{"formula": "bare (111)-oriented platinum surface", "case": "ordered monolayer of the thiol C12H23F3S (R-SH → RS* + ½ H2, R = 12,12,12-trifluorododecyl), packing density 4.28 molecules/nm², 2 per supercell", "xc": "rev-vdW-DF2", "number of tail bonds in the gauche conformation [per cell]": 0, "average number of bonds anchoring the adsorbate to the surface [per molecule]": 2, "avg. bond length, adsorbate S to substrate Pt [Å]": 2.31}
{"formula": "bare AlN(10-10)", "case": "ordered monolayer of the thiol C11H24OS (R-SH → RS* + H*, R = 11-hydroxyundecyl, H* on a surface anion), 4.32 molecules per nm², 2 per cell", "xc": "rev-vdW-DF2", "number of tail bonds in the gauche conformation [per cell]": 0, "average number of bonds anchoring the adsorbate to the surface [per molecule]": 1.5, "avg. bond length, adsorbate S to substrate Al [Å]": 2.39}